Simulation summary

According to a learned potential, on a structure that it relaxed and DFT didn't, Ti$_6$AlSn [P2$_1$/m, monoclinic] (partner: Zn(0001), face: (0 1 0)) has a ML force field W$_{adh}$ for the interface with Zn(0001) (MLFF-optimised structure, not re-optimised by DFT) of 2.28 J/m², a W$_{ad}$/W$_{coh}$ with Zn(0001) (MLIP energies and geometry, not DFT-relaxed) of 1.896 and an interface energy with Zn(0001) from a machine-learned potential (structure relaxed with that potential, not DFT) of 0.38 J/m².